Calculated properties

1. H interstitial in 1:2:1 (In:Ga:Zn) amorphous In-Ga-Zn oxide, q = -1, O–H group with O–Zn = 2.06 Å, O–In = 2.21, 2.37 Å, H···O = 1.69 Å to the next O: r2SCAN (remark: a learned potential made the glass; this method's wavenumbers just missed their lab check) harmonic wavenumber of the O–H stretching mode 3208 cm^-1, bond length d(O-H) 0.990 angstrom, Bader charge of H 0.60 e
2. Au grown pseudomorphically on TiN(111), with O filling all sites of the next N layer: r2SCAN+rVV10 (remark: this method missed its lab check on wetting; an idealized termination) film growth energy per atom for ML 1 with unstrained bulk metal as the reference (negative sign = wetting) 0.82 eV, ΔE per atom for adding monolayer 2 from unstrained bulk metal 0.17 eV, ΔE per atom for adding monolayer 3 from unstrained bulk metal 0.01 eV, surface energy change Δγ at 1 ML, with the film metal referenced to its bulk 1.70 J/m^2, Eb(1 ML) = (E_slab + N E_atom − EML/slab)/N 3.00 eV
3. amorphous oxide with a metal composition of In:Ga:Zn = 1:3:6, In atom (bonded to 6 O; 2.63 Å from the defect) at interstitial H (charge +1; as a hydroxyl; nearest metals Zn at 2.5 Å, Zn at 2.5 Å, Zn at 2.5 Å, In at 2.6 Å and Zn at 3.1 Å): r2SCAN (remark: such values missed their lab check, which had only other elements; a learned potential made the glass) ¹¹⁵In C_Q -184 MHz, η (EFG) 0.64
4. polar orthorhombic (Pca21) HfO2 with Er on 6.25% of the cation sites and compensating vacancies on 1.56% of the O sites, (111) film at +2% biaxial strain, one quasi-random Hf30Er2O63 cell: PBEsol (remark: not checked against measurements) a-axis lattice parameter 5.281 angstrom, unit-cell parameter b 5.075 angstrom, c 5.103 angstrom
5. gaseous RuH(CO)2, name: dicarbonylhydridoruthenium: ωB97M-V//ωB97X-D3(BJ) Ru 4d contribution to the orbital from which the electron is removed in vertical ionisation 99 %, root-mean-square radius of the orbital emptied on vertical ionisation 1.1 angstrom
6. amorphous SiO2 with 4.1 OH per nm², reaction O-H* + (O)2GaEt* → (O)3Ga* + C2H6 (later ligand exchange; following O-H* + GaEt3 → O-GaEt2* + C2H6 and then O-H* + O-GaEt2* → (O)2GaEt* + C2H6; the grafted Ga is bonded to two O of the surface), 1.45 nm² cell: transition-state theory on HSE06-D3(BJ)//r2SCAN+rVV10 (remark: r2SCAN+rVV10 missed its lab check on barriers; may be largely strain; one patch of a glass that a learned potential made) log10 k (k in s⁻¹) at 100 °C -12.1, log10 k (k in s⁻¹) at 200 °C -7.0, log10 k (k in s⁻¹) at 300 °C -3.6, log10 k (k in s⁻¹) at 400 °C -1.2
7. unsupported 6-cation-layer (001) slab cleaved from ferroelectric o-HfO2 (Pca21), polar axis ∥ c, biaxial strain ε = +1.5%, uncapped, P+ and P− faces as in the as-cut film: r2SCAN+rVV10 (remark: not checked against measurements; the film left that phase as it relaxed, and what it became depends on the search) slab excess energy over the equally strained bulk, divided by the combined area of both faces 1.899 J/m^2, E − E_bulk(monoclinic P21/c, unstrained) 600.7 meV per cation, vacuum level step across the film (positive-polarization side minus negative-polarization side) 0.00 eV
8. isolated neutral Be–Al diatomic system, vs. Ecm, classical scattering on the repulsive part of V(r), lowest state found: scalar-relativistic Hartree-Fock (remark: not checked against measurements) σm at 100 eV 1.56 Å², σm at 300 eV 0.737 Å², σm at 1000 eV 0.268 Å², σm at 3000 eV 0.0834 Å²
9. a-SiOCN containing 11 at.% H (Si40O40N18C10H14 cell), reaction Si-N + HCl → Si-Cl + H-N of one molecule with one Si-N bond, reaction at one 1.75 Å bond selected for a low product state, where the attacked Si has 2 O and 2 N ligands and the departing N binds 3 Si at 125° and 126° to that bond: transition-state theory on r2SCAN+rVV10 (remark: not checked against measurements; the glass is a bond-switching model; the highest of 2 saddles; rough, as the saddle's unstable mode wasn't resolved; no tunnelling or back reaction) pre-exponential factor including the ZPE term at 25 °C (log10 of the value in s⁻¹) 9.8, log₁₀ k (k in s⁻¹, from the reactant complex, 400 °C) 3.7, log₁₀ k_eff (effective rate per bond in s⁻¹, equilibrium with 1 bar gas, 400 °C) 1.0, pre-exponential factor including the ZPE term at 400 °C (log10 of the value in s⁻¹) 10.4, log₁₀ k (k in s⁻¹, from the reactant complex, 900 °C) 6.7, log₁₀ k_eff (effective rate per bond in s⁻¹, equilibrium with 1 bar gas, 900 °C) 2.7
10. wurtzite AlN (space group P63mc), C on N's site next to a vacancy of Al, charge -1, spin 1/2, about Cs symmetry, nucleus: Al with 3 N at 1.87 to 1.92 Å and 1 C at 1.94 Å, 3.12 Å from the atom with the most spin: PBEsol on HSE06 geometries (remark: this charge is never the stable one) ²⁷Al quadrupolar coupling constant 5.72 MHz, ∫(ρ↑ − ρ↓) dV over the atom's Voronoi cell 0.002 electrons
11. cubic Y2O3 (space group Ia-3), interstitial O, charge +1, spin 1/2, about C1 symmetry, nucleus: O with 4 Y at 2.22 to 2.33 Å, 2.94 Å from the atom with the most spin: HSE06 p-orbital spin population in the atom's PAW sphere 0.017 electrons
12. amorphous Si2N2O surface model with NH2, OH and NH groups at respective areal densities of 1.7, 3.4 and 3.4 nm⁻², reaction O-H* + PCl3 → O-PCl2* + HCl, 1.18 nm² surface unit cell: HSE06-D3(BJ)//r2SCAN+rVV10 (remark: r2SCAN+rVV10 missed its lab check on barriers; its edge-sharing tetrahedra may be unusually reactive; one patch of a glass that a learned potential made; the slab has a lower form) activation energy from the adsorbed state 1.07 eV, ΔETS (vs. separated reactants) 0.43 eV
13. Si(110), with one H on each top Si atom, reaction aniline → NHPh* + H* (by N-H scission, opening one of the surface's Si-Si bonds), 1.25 nm² cell, gas at 10 Pa: transition-state theory on rev-vdW-DF2//r2SCAN+rVV10 (remark: this method missed its lab check on sticking probabilities; the product can fall back, so it assumes a further step that takes 1 s) log10 of the net turnover frequency in s⁻¹ at 150 °C, neglecting competing reactions -12.9, log10 of the net turnover frequency in s⁻¹ at 250 °C, neglecting competing reactions -12.5, log10 of the net turnover frequency in s⁻¹ at 350 °C, neglecting competing reactions -12.6, log10 of the net turnover frequency in s⁻¹ at 450 °C, neglecting competing reactions -12.6
14. unmodified copper (100), ordered monolayer of the phosphonic acid C10H6F17O3P (R-PO(OH)2 → RPO3* + H2, R = 1H,1H,2H,2H-perfluorodecyl), 3.16 molecules/nm², 1 per cell: optB88-vdW on rev-vdW-DF2 geometries (remark: this kind of calculation missed its lab check; such changes were mostly too negative; noisy by about 0.05 eV) work-function modification Δϕ due to the coating 1.67 eV
15. bixbyite In2O3, Sc substitutional on In, In site with C2 symmetry, neutral charge state, defect concentration 1 × 10²⁰ cm⁻³: r2SCAN + T-matrix and Boltzmann transport (remark: this method missed its lab check) average mass-only phonon-defect scattering rate at 0.5 THz 0.0057 ns⁻¹, average mass-only phonon-defect scattering rate at 1 THz 0.086 ns⁻¹, average mass-only phonon-defect scattering rate at 1.5 THz 0.42 ns⁻¹, average mass-only phonon-defect scattering rate at 2 THz 1.3 ns⁻¹, average mass-only phonon-defect scattering rate at 3 THz 6.8 ns⁻¹, average mass-only phonon-defect scattering rate at 4 THz 26 ns⁻¹
16. bare Pt(111) slab, reaction Mo(cht)(CO)3 → Mo(cht)(CO)2* + CO* (Mo(cht)(CO)3 = tricarbonyl(cycloheptatriene)molybdenum), 1.07 nm² surface unit cell: optB88-vdW//r2SCAN+rVV10 (remark: not checked against measurements; its electronic state is in doubt) ΔE_rxn (separated reactants → adsorbed products, surface annealed) -3.41 eV
17. a free-standing (111) film of 5 cation layers cut from monoclinic (P21/c) ZrO2, at +3% biaxial strain, bare: r2SCAN+rVV10 (remark: not checked against measurements) average bond length of 2-fold coordinated surface O 2.04 angstrom, average Bader charge of surface O_2c -1.29 e, average bond length of 3-fold coordinated surface O 2.15 angstrom, average Bader charge of surface O_3c -1.32 e, average bond length of 4-fold coordinated surface O 2.25 angstrom, average Bader charge of surface O_4c -1.35 e
18. La-substituted wurtzite AlN (8.33% of all cation sites) with substitution limited to every second c-plane cation layer, monodomain state, Al44La4N48 cell at its equilibrium lattice parameters: LDA (remark: the same calculation in r2SCAN+rVV10 missed its lab check) piezoelectric tensor component d33 5.7 pm/V, piezoelectric tensor component d31 -2.6 pm/V, piezoelectric tensor component d15 -6.1 pm/V, piezoelectric strain coefficient d33,f of a laterally clamped film, along c 4.09 pm/V
19. 3-layer stack of BN in Ab Ca Ac stacking, stacking listed bottom to top, anions in uppercase: optB86b-vdW (remark: not checked against measurements) valence-band maximum (VBM) vs. vacuum above the slab -6.007 eV, conduction band edge with respect to the vacuum level above the slab -1.658 eV
20. polar orthorhombic (Pca21) HfO2 with Si on 6.25% of the cation sites, film orientation (001), biaxial strain +1%, one Hf30Si2O64 SQS, switching path: uniform, polar ↔ spacer layer swap: PBEsol (remark: not checked against measurements; the polar phase is strongly distorted) energy barrier for polarization reversal 8.1 meV per formula unit, energy offset of the reversed-polarization state from the starting state, without dopant migration -1.1 meV per formula unit, half the switched polarization along c 36.1 μC/cm²
21. an isolated pair of neutral H and Ge atoms, lowest electronic state found, relative to the separate atoms: scalar-relativistic MP2 (remark: not checked against measurements) energy relative to the separated atoms at R = 0.05 Å 6268.5 eV, energy relative to the separated atoms at R = 0.07 Å 3936.2 eV, energy relative to the separated atoms at R = 0.1 Å 2314.2 eV, energy relative to the separated atoms at R = 0.125 Å 1620.9 eV, energy relative to the separated atoms at R = 0.15 Å 1186.9 eV, energy relative to the separated atoms at R = 0.2 Å 685.2 eV
22. CH3C(CH2)(CH3)N* → CH3C(CH3)N* + CH2* on Al-terminated Al3Ta(110): harmonic transition-state theory on r2SCAN+rVV10//rev-vdW-DF2 (remark: the same calculation in rev-vdW-DF2 missed its lab check on barriers) base-10 logarithm of the forward reaction rate constant in s⁻¹ at 200 °C 4.6, base-10 logarithm of the forward reaction rate constant in s⁻¹ at 300 °C 6.1, base-10 logarithm of the forward reaction rate constant in s⁻¹ at 400 °C 7.2, log10 of the reverse rate constant in s⁻¹ at 300 °C, per site at unit coverages 4.2
23. the gas-phase reaction Ti(OtBu)4 → Ti(OH)(OtBu)3 + Me2C=CH2: transition-state theory on ωB97M-V//PBE0-D3(BJ) (remark: not checked against measurements) log10 of the high-pressure-limit unimolecular rate constant k∞ in s⁻¹ at 200 °C -11.1, log10 of the high-pressure-limit unimolecular rate constant k∞ in s⁻¹ at 300 °C -6.7, log10 of the high-pressure-limit unimolecular rate constant k∞ in s⁻¹ at 400 °C -3.6
24. clean TiN (100) facet, reaction Ru(EtCp)2 → C14H17Ru* + H* (by C-H scission, on the surface's metal atoms; Ru(EtCp)2 = bis(ethylcyclopentadienyl)ruthenium) at a full inhibitor layer of bis(dimethylamino)dimethylsilane (bound by SiMe2(NMe2)2 → SiC4H12N* + C2H6N*; 1.1 per nm²), less one molecule per cell,, at a gas pressure of 10 Pa, in a 1.78 nm² simulation cell: transition-state theory on r2SCAN+rVV10 (remark: not checked against measurements; assumes that the H is carried off; from a constrained structure, not a true saddle; with estimated vibrations) log10 of the net turnover frequency in s⁻¹ at 150 °C, neglecting competing reactions -2.0, log10 of the net turnover frequency in s⁻¹ at 250 °C, neglecting competing reactions -1.8, log10 of the net turnover frequency in s⁻¹ at 350 °C, neglecting competing reactions -1.7
25. ionizing electron–Ta(NH2)3 collision producing Ta(NH2)2 + NH2⁺ + 2e in the gas phase: PBE0-D3(BJ)//ωB97X-D3(BJ) (remark: not checked against measurements) thermochemical reaction threshold ΔE(0 K) 15.31 eV
26. amorphous Al2O3 between TiN(001) electrodes with 5.2 more O per nm², Al atom (bonded to 4 O at 1.73 to 1.79 Å; 5.0 Å into the amorphous Al2O3 from the electrode's outer plane) in a stack: LAK ΔSCF on r2SCAN geometries (remark: atoms' shifts narrowly missed their lab check; one small model of the interface; the stack has a lower, rebuilt form; the shift's zero is unsure by a few tenths of an eV; the frozen core made Al's shifts 12% off in test molecules) Al 2p binding energy shift relative to the average in amorphous Al2O3 at 3 to 5.5 Å from the metal 0.62 eV
27. an adlayer of atomic O on N-terminated ε-TaN(10-11), 1.12 nm² cell: RPBE//rev-vdW-DF2 (remark: not checked against measurements; the surface itself rearranges; may be far too high, as forms that rebuild the surface were set aside) mean reaction energy per adsorbate for forming the adlayer from O2(g), at 17.9 nm⁻² -2.16 eV
28. single interstitial Sc atom in a-Si3N4, net charge +1, Fermi energy at midgap, cell average over ground-state sites: DD-PBE0 on r2SCAN geometries (remark: not checked against measurements; a learned potential made the glass; the guest binds to a flaw of the glass in some cells; the glass settled further in some cells) solution energy referenced to the isolated Sc atom -5.71 eV
29. Cu single atom on free-standing 1L 1H-MoS2 with an opposite-face S divacancy at minimum separation, at 2% biaxial tensile strain: rev-vdW-DF2 on r2SCAN+rVV10 geometries (remark: the same calculation in r2SCAN+rVV10 missed its lab check) E_bind at the most favourable binding site, free-atom reference, positive when bound 2.89 eV, transition-state energy for penetration relative to the free atom -0.91 eV, energy of the lowest-energy site referenced to the adatom on the pristine sheet -1.47 eV, energy of the penetration transition state referenced to the adatom on the pristine sheet 0.52 eV
30. zinc blende AlN with Zn on 16.7% of the cation sites and V on 8.33% of the cation sites, stress-free, one quasi-random Al36Zn8V4N48 cell: LDA (remark: not checked against measurements; a structure has almost no gap, so the k-mesh may be too coarse) ΔE vs. wurtzite (B4) 71.2 meV per formula unit
31. indium-doped Si3Ge (P-4m2) with [In_Ge] = 1.5×10²¹ cm⁻³ (12.5% of that sublattice), neutral dopants arranged periodically in an ordered alloy, fixed undoped r2SCAN cell, without spin-orbit interaction: TASK on r2SCAN geometries (remark: not checked against measurements) number of delocalised holes introduced per dopant 1
32. amorphous InGaZnO4, Zn atom (bonded to 5 O at 1.92 to 2.44 Å), defect-free, quenched sample 7: r2SCAN (remark: such values missed their lab check; a learned potential made the glass) ⁶⁷Zn quadrupolar coupling constant C_Q -27.5 MHz, η (EFG) 0.83